DFT results

## the reaction Al(N(CH3)2)3* → Al(N(CH3)2)2* + N(CH3)2* on Al/Ni-terminated NiAl(110) precovered with 4.3 N(CH3)2 per nm², 1.64 nm² cell
harmonic transition-state theory on rev-vdW-DF2 results
remark: this method missed its lab check on clean surfaces' barriers; the barrier may be far too high, as the path may not begin at the reactant's lowest pose; the saddle has no imaginary mode on a rigid slab; the layer rearranges into a higher form than its reference, and a lower one may exist; the search may have missed a lower arrangement of the layer; may be too fast, as any rise to the separated fragments isn't counted
log10 kf(200 °C) in s⁻¹: -18.0
log10 kf(300 °C) in s⁻¹: -13.5
log10 kf(400 °C) in s⁻¹: -10.4
log10 of the reactive sticking coefficient at 300 °C, neglecting site blocking by the layer: -25.4

## CH2C* → CHC* + H* on Ir(111) precovered with 3.9 N/nm², supercell area of 1.03 nm²
harmonic transition-state theory on r2SCAN+rVV10//rev-vdW-DF2 results
remark: the same calculation in rev-vdW-DF2 missed its lab check on clean surfaces' barriers
log10 kf(200 °C) in s⁻¹: -3.3
log10 kf(300 °C) in s⁻¹: -0.4
log10 kf(400 °C) in s⁻¹: 1.7
log10 of the reverse rate coefficient in s⁻¹ per surface site at 300 °C, for unit coverages of the reacting species: 4.8

## CH2CC* → CHCC* + H* on Co/Si-terminated CoSi2(110)
harmonic transition-state theory on RPBE//rev-vdW-DF2 results
log10 kf(200 °C) in s⁻¹: 5.4
log10 kf(300 °C) in s⁻¹: 6.8
log10 kf(400 °C) in s⁻¹: 7.7
log10 of the reverse rate coefficient in s⁻¹ per surface site at 300 °C, for unit coverages of the reacting species: 7.9

## HN(CH3)2* dissociation to N(CH3)2* + H* on the (110) face of Al-terminated D0₂₃ (ZrAl3-type) ZrAl3
harmonic transition-state theory on optB88-vdW//rev-vdW-DF2 results
remark: the same calculation in rev-vdW-DF2 missed its lab check on barriers
log10 kf(200 °C) in s⁻¹: 5.2
log10 kf(300 °C) in s⁻¹: 6.6
log10 kf(400 °C) in s⁻¹: 7.7
log10 of the reverse rate coefficient in s⁻¹ per surface site at 300 °C, for unit coverages of the reacting species: -0.2
log₁₀ of the surface reaction probability per collision from the gas phase at 300 °C: -0.2